First-principles data

When CaBi2O5 (space group Cmcm) is calculated with HSE06+SOC, the intrinsic Seebeck coefficient at room temperature is -1 μV/K, the intrinsic Seebeck coefficient at 600 K is -3 μV/K and the intrinsic Seebeck coefficient at 900 K is -5 μV/K.

When RhSiTe (space group P21/c) is calculated with r2SCAN+SOC (remark: The undoped crystal's own electrons and holes change the coefficient by 10 μV/K or more up to 10¹⁸ per cm³ at 600 K and up to 10¹⁹ at 900 K, and the second set's often at heavier doping and lower temperature too. Those values hang on the gap, and on giving electrons and holes the same relaxation time. r2SCAN usually makes a gap too narrow. HSE06 gives these bands a gap of 0.95 eV), the intrinsic Seebeck coefficient at room temperature is 204 μV/K.

When SrZnSi (space group P63/mmc) is calculated with r2SCAN+SOC (remark: The undoped crystal's own electrons and holes change the coefficient by 10 μV/K or more up to 10²⁰ per cm³ at 300 K, up to 10²⁰ at 600 K and up to 10²¹ at 900 K, and the second set's often at heavier doping and lower temperature too. Those values, of which some even have their sign reversed, hang on the overlap, and on giving electrons and holes the same relaxation time. r2SCAN can close a real gap. HSE06 gives these bands no gap), the undoped a-axis Seebeck coefficient at room temperature is -4 μV/K, the undoped a-axis Seebeck coefficient at 600 K is -2 μV/K, the undoped a-axis Seebeck coefficient at 900 K is 4 μV/K and the undoped thermopower at room temperature with ∇T along c is -46 μV/K.

We ran HSE06+SOC on BaAg2SiTe3S (space group Cm) and found that its Seebeck coefficient along the maximum-conductivity direction at zero doping and T = 600 K is 95 μV/K and its Seebeck coeff. (intrinsic, 3rd most conductive direction, 600 K) is -65 μV/K.

When Zn5TeSe4 (space group I-4m2) is calculated with HSE06+SOC, the undoped a-axis Seebeck coefficient at 900 K is -585 μV/K and the undoped thermopower at 900 K with ∇T along c is -1076 μV/K.

When La2CuAlS5 (space group Cmc21) is calculated with r2SCAN+SOC, the intrinsic Seebeck coefficient at 600 K is -313 μV/K.

When BiSb3Te6 (space group R3m) is calculated with r2SCAN+SOC (remark: The undoped crystal's own electrons and holes change the coefficient by 10 μV/K or more up to 10¹⁹ per cm³ at 300 K, up to 10¹⁹ at 600 K and up to 10²⁰ at 900 K, and the second set's often at heavier doping and lower temperature too. Those values hang on the gap, and on giving electrons and holes the same relaxation time. r2SCAN usually makes a gap too narrow. HSE06 gives these bands a gap of 0.13 eV), the undoped a-axis Seebeck coefficient at 900 K is 25 μV/K, the undoped thermopower at room temperature with ∇T along c is 290 μV/K, the undoped thermopower at 600 K with ∇T along c is 241 μV/K and the undoped thermopower at 900 K with ∇T along c is 195 μV/K.

When 2H-tungsten disulfide is calculated with r2SCAN+SOC (remark: The undoped crystal's own electrons and holes change the coefficient by 10 μV/K or more up to 10¹⁸ per cm³ at 900 K, and the second set's often at heavier doping and lower temperature too. Those values hang on the gap, and on giving electrons and holes the same relaxation time. r2SCAN usually makes a gap too narrow. HSE06 gives these bands a gap of 1.51 eV), the intrinsic Seebeck coefficient at 600 K is -114 μV/K.

When anti-Ruddlesden-Popper Sr4Sb2O (space group I4/mmm) is calculated with HSE06+SOC, the intrinsic Seebeck coefficient at 600 K is -341 μV/K.

We ran r2SCAN+SOC on BaCu2S2 (space group Pnma) and found that its intrinsic Seebeck coefficient at 600 K is -215 μV/K.

We ran HSE06+SOC on Bi2In2Se5 (space group P-3m1) and found that its undoped thermopower at room temperature with ∇T along c is 1 μV/K.

We ran r2SCAN+SOC on tungsten digermanide (space group Pnma) (remark: The undoped crystal's own electrons and holes change the coefficient by 10 μV/K or more up to 10²¹ per cm³ at 300 K, up to 10²¹ at 600 K and up to 10²¹ at 900 K, and the second set's often at heavier doping and lower temperature too. Those values hang on the overlap, and on giving electrons and holes the same relaxation time. HSE06 gives these bands no gap) and found that its undoped thermopower at room temperature with ∇T along c is -6 μV/K.